Computed values

Crystal; Symmetry; Case; Method; Remark; Result
H-terminated diamond(110); -; neutral Al atom on C's site, 1.07 nm² supercell; r²SCAN+rVV10; -; "Bader charge of the Al atom in the top atomic layer 2.35 e; Bader charge of Al in the third atomic layer 2.41 e; Bader charge of the Al atom in the fourth atomic layer 2.41 e; Bader charge of Al in layer 5 2.41 e; Bader charge of the Al atom (in the top atomic layer, without that site's H) 2.23 e"
reaction Co(tmeda)Cl2* → Co(tmeda)Cl* + Cl* on Si-terminated CoSi2(111) precovered with 5.4 CH3 per nm²; -; 1.49 nm² cell, tmeda: tetramethylethylenediamine; rev-vdW-DF2; "this method missed its lab check on clean surfaces' barriers; the surface itself rearranges; the barrier may be too low, as DFT didn't follow the whole path"; intrinsic activation energy of the surface step, from the adsorbed reactant 0.02 eV
W diffusion along the Σ3 (111)[1-10] symmetric tilt grain boundary in bcc Mo; -; -; RPBE; the same calculation in r2SCAN missed its lab check; "E_m of the W–vacancy complex on Mo sites, ∥ [11̄0] 1.23 eV; E_m of the W–vacancy complex on Mo sites, ∥ [112̄] 1.23 eV; migration activation energy E_m of interstitial(cy) W parallel to [11̄0] 1.36 eV; migration activation energy E_m of interstitial(cy) W parallel to [112̄] 1.37 eV"
clean InAs(110) slab; -; band of the antisymmetric Hf-Cl stretch of Cl bonded to Hf (one mode per cell) at the reacting site after the step HfCl4 → HfCl3* + Cl*, 1.6 nm² surface cell; r²SCAN+rVV10; "not checked against measurements; noisy force constants; the product may have lower forms"; IR intensity per cell with the field normal to the surface 0.0 km/mol
Al_Ru at the RuAl(110)//Ti(0001) CSL interface; -; substituting on the most compressed Ru site, one antisite atom per 1.26 nm², matched at 10:18 surface cells, rotated by 5.3°, Ti strained by -2.2% and -4.2%; DFT (r2SCAN); "not checked against measurements; an idealized interface, with no sites tried inside the Ti; a lower structure may exist; a lower, rearranged form isn't counted"; solute binding energy relative to a substitutional site in bulk RuAl, negative if bound 0.32 eV
homogeneous gas-phase protolytic reaction between Si(CH₃)₂(OCH₃)₂ and CH₃OH producing Si(CH₃)(OCH₃)₃ and CH₄; -; -; transition-state theory with Eckart tunneling on r²SCAN-D4//ωB97X-D3(BJ); the same calculation in ωB97M-V missed its lab check on rates; "log10 k at 100 °C (high-pressure limit, k in cm³ molecule⁻¹ s⁻¹) -36.4; log10 k at 200 °C (high-pressure limit, k in cm³ molecule⁻¹ s⁻¹) -32.0; log10 k at 300 °C (high-pressure limit, k in cm³ molecule⁻¹ s⁻¹) -29.0; log10 k at 400 °C (high-pressure limit, k in cm³ molecule⁻¹ s⁻¹) -26.9"
Ge(100)(2×1) with two H atoms per dimer (one on each Ge); -; "etch step (*Ge)GeBr3 → *GeBr + GeBr2(g) (GeBr2 leaving; once the site has reacted with 2 HBr), cell area 1.28 nm²"; r²SCAN+rVV10; may include the relief of strain in an etched pit; equilibrium length of the product's new Ge-Br bond 2.40 Å
(101) surface of α-cristobalite SiO₂ with 4.9 Q³ silanols/nm²; -; "band of the skeletal bend at C bonded to Mo and O (mixed with the skeletal bend at Mo bonded to five C and O; the highest in wavenumber of 4 such; one mode per cell) at the reacting site after the step Mo(CO)6 → Mo(CO)5* + CO, 1.6 nm² surface cell"; r²SCAN+rVV10; "not checked against measurements; the product may have lower forms"; IR intensity per cell with the field normal to the surface 6.2 km/mol
θ-Al₂O₃; C2/m, #12; Nᵢ migration, path: the lowest for long-range travel along one line, charge -1; DFT (r2SCAN); not checked against measurements; "migration barrier at a hydrostatic volumetric strain of -1.5% 0.888 eV; migration barrier at a hydrostatic volumetric strain of +1.5% 0.943 eV; E_m at -2% biaxial (001) in-plane strain 0.779 eV; E_m at +2% biaxial (001) in-plane strain 1.062 eV; E_m under [100] uniaxial stress at -1% strain 0.862 eV; E_m under [100] uniaxial stress at +1% strain 0.969 eV"
NiAl₃; Pnma, #62; cementite-type structure, axes c < a < b, in shear on (010) along [100], other stresses relaxed; DFT (r2SCAN); -; lowest Christoffel eigenvalue ρv² over all propagation directions at 21% shear strain 1.9 GPa
the reaction CH3CH(CH3)OH* → CH3C(CH3)OH* + H* on Ru(0001) precovered with 4.9 C2H5 per nm²; -; 1.02 nm² cell; rev-vdW-DF2; "this method missed its lab check on clean surfaces' barriers; the layer has a lower arrangement that the search missed; the search may have missed a lower arrangement of the layer"; "intrinsic activation energy of the surface step, from the adsorbed reactant 1.42 eV; transition-state energy relative to the gas-phase reactant 0.83 eV; E_TS(covered) − E_TS(clean), both relative to the gas phase 0.93 eV"
Ni_Al at the Al₃Sc(111)//Ti(0001) CSL interface; -; most stable site, 1 solute atom per 0.87 nm² of interface area, commensurate at 1:4 surface cells, rotation 0°, ε(Ti) = -1.6% and -1.6%; DFT (r2SCAN); an idealized interface, with no sites tried inside the Ti; "distance between the nickel solute and its closest aluminum neighbor 2.75 Å; distance between the nickel solute and its closest scandium neighbor 2.79 Å; Voronoi volume of the Ni solute 16.0 Å3"
Ta(110) (clean surface); -; ordered monolayer of the alkyne C10H18 (R-C≡CH → RCC* + ½ H2, R = octyl), 5.21 molecules per square nanometre, with 2 in the computational cell; optB88-vdW on rev-vdW-DF2 geometries; "this kind of calculation missed its lab check; such changes were mostly too negative; noisy by about 0.05 eV"; coating-induced work function change -0.85 eV
aqueous cleavage of the Si-H bond of SiH(NH2)2-H (a cluster model of hydrogen-rich nitride or polysilazane) by F⁻; -; 3 extra explicit H2O, [etchant] = 1 M, associative pathway; ωB97M-V/SMD//B3LYP-D4; this method missed its lab check; "electronic energy ΔE of the prereaction complex referenced to the free reactants -33.5 kJ/mol; ΔE_elec of TS1 (Si–O formation, 2 H transfers) vs. separated reactants 38.5 kJ/mol; electronic energy ΔE of the first intermediate (an adduct) with the separated reactants as zero -62.9 kJ/mol; electronic energy of TS2 (Si–F bond formation) relative to separated reactants -10.2 kJ/mol; electronic energy change on forming the second intermediate (an adduct) from the isolated reactants -44.5 kJ/mol; electronic energy of TS3 (Si-H bond cleavage) relative to the separated reactants 14.2 kJ/mol"
layered hexagonal (held flat) AlN with Be on 4.17% of the cation sites and Zr on 4.17% of the cation sites; -; stress-free, one quasi-random Al44Be2Zr2N48 cell; DFT (r2SCAN); not checked against measurements; ΔE relative to wurtzite 211.1 meV per formula unit
cubic InP; F4̄3m, #216; defect pair of an In vacancy and Hf substituting for In, in the most stable geometry along its diffusion pathway; DFT-PBEsol; the same calculation in r2SCAN missed its lab check; "charge-state -2 relaxation volume, Fermi level pinned to the valence band edge -26.1 Å3; charge-state -2 relaxation volume, Fermi level pinned to the conduction band edge -51.8 Å3"
monoclinic HfO2; P21/c; Sc on Hf's site next to interstitial Cu, charge -1, spin 1/2, about C1 symmetry, nucleus: Hf with 7 O at 2.09 to 2.30 Å and 1 Cu at 2.58 Å, 2.58 Å from the atom with the most spin; r²SCAN on HSE06 geometries; "hardly checked against measurements for such a metal; this charge is never the stable one; the orbital term is left out, and may be large; the isotropic part lacks core polarization"; "isotropic hyperfine coupling constant of ¹⁷⁷Hf 29.4 MHz; ¹⁷⁷Hf anisotropic hyperfine parameter b (A∥ = a + 2b) 7.83 MHz"
Al_Hf at the 180° domain wall on (010) in polar orthorhombic HfO₂ (space group Pca2_1); -; in-register polar layers, tetragonal pattern unchanged, biaxial strain +1% normal to the polar axis, defect charge -1, non-polar parent-cell position (0, 0, 0), 1 defect/53 Å² of wall, oxygen not leaving its cation tetrahedron as the wall moves; PBEsol on r²SCAN+rVV10 geometries; not checked against measurements; total barrier to moving the same area of domain wall with no defect present 0.288 eV
tetragonal BaTiO₃(001) thin film (space group P4mm) with platinum (001) top and bottom electrodes shorted together; -; film of 17 cation planes ending in BaO, fcc Pt taking the film's in-plane lattice, abrupt single-domain model, one complete La layer replacing the outermost cations at the top interface, top interface at the tail of P; PBEsol on r²SCAN+rVV10 geometries; the same calculation in HSE06 missed its lab check; "electron barrier height for polarization directed away from the interface 0.86 eV; electron Schottky barrier height with polarization pointing toward the interface 1.02 eV; hole injection barrier at the electrode from which the polarization points away 0.97 eV; hole SBH at the interface on the head side of the polarization vector 0.81 eV"
a-GaZnO (Ga:Zn = 5:1); -; O atom (neighbours Ga at 1.80 Å (which has 4 O), Zn at 1.92 Å (4 O), Ga at 1.93 Å (5 O)), quenched, defect-free, sample ID 6, 1 eV broadening applied, energy calibrant: measured ZnO peak; r²SCAN with a full core hole; "such values missed their lab check; a learned potential made the glass"; "O K-edge absorption onset at a cross section of 0.25 Mb 532.80 eV; centre of gravity of the oxygen K-edge X-ray absorption spectrum over 528–548 eV 539.00 eV; oxygen K-edge absorption peak energy (1st of 3 peaks) 534.8 eV; O K-edge NEXAFS peak energy (2nd peak out of 3) 536.7 eV; position of the 3rd of 3 oxygen K-edge X-ray absorption peaks 543.9 eV"
HfSSe on HfS₂ with the S plane at the interface (S-Hf-Se upward), AbC BcA stacking; -; stacking listed bottom to top, anions in uppercase, layers strained to a common in-plane lattice constant; HSE06 on r²SCAN+rVV10 geometries; not checked against measurements; computed energy gap 1.25 eV
aqueous reaction of water with the SiO₂ model cluster Si(OH)₂F-OSiH₃ that breaks the Si–O bond; -; neat H₂O, associative path, 2 added explicit H₂O; DLPNO-CCSD(T)/CBS//B3LYP-D4 plus ωB97M-V/SMD solvation; this method missed its lab check; relative Gibbs energy of the post-reaction complex (25 °C, separated reactants as zero) 27.7 kJ/mol
adsorbate-free Pd (111) facet; -; O atom (bonded to C, and to Pd of the surface) of intact adsorbed HCOOH, coverage 0.95 × 10¹⁴ cm⁻²; RPBE ΔSCF on r²SCAN+rVV10 geometries; not checked against measurements; BE(O 1s) + Φ(adsorbate-free surface) − BE(O 1s, O bonded to C in HCOOH gas) -1.88 eV
gas-phase dissociative ionization e⁻ + YCp2(SiH3) → YCp(SiH3) + Cp⁺ + 2 e⁻; -; -; ωB97M-V//ωB97X-D3(BJ); not checked against measurements; 0 K thermochemical limit for the reaction 13.14 eV